Simulation summary

| formula | case | theory | remark | min. nonbonded d(C···Zr), C in adsorbate, Zr in surface [Å] | largest-magnitude change in C-C bond length on adsorption (signed) [Å] | largest change in C-H bond length on adsorption [Å] |
|---|---|---|---|---|---|---|
| C2H4/fluorinated m-ZrO2(-111) (18.0 F nm⁻²) | adsorbed without dissociation, 0.75/nm² | r2SCAN+rVV10 | the surface is metastable, as it has a lower form | 3.31 | 0.007 | 0.002 |